Compound, Space group, Functional, Magnetic moment [μB/atom]
Ba2CoTeO6, P-3m1, DFT (r2SCAN), 0.00